Computed values

1. Mg2AgInS4 in #8: HSE06 ΔE_f -1.03 eV atom⁻¹
2. TiV3O8 in #6: r2SCAN largest local magnetic moment (spin contribution) 0.840 Bohr magnetons
3. Zn3Al2Te6 in R3, neutral Zn vacancy, 33-atom cell, from the pure elements: PBEsol formation energy E_f 1.54 eV
4. MgTa2O6 in C2/m: r2SCAN G_VRH 52.21 GPa, Young's modulus (Voigt–Reuss–Hill average) 137.4 GPa, ν_VRH 0.316, polycrystalline longitudinal elastic wave velocity v_l 5.191 km s⁻¹, aggregate shear-wave velocity V_S 2.695 km s⁻¹, Debye temperature from elastic constants 388.2 K
5. Ti2ZnN, (10-10)-oriented slab, about 13 Å thick: PBEsol E_vac − E_F 3.95 eV
6. Ca4Fe4P4CN3 in #107: HSE06 cell volume per atom 13.4 Å^3/atom
7. HfTa4C5 in #87, F substituting for C (next to 2 Hf and 4 Ta), 1 in 15: HSE06 (remark: doubtful: it includes the strain energy of another functional's geometry) substitutional energy -1.10 eV
8. V3Rh5 in #38: HSE06 cell volume per atom 13.2 Å^3/atom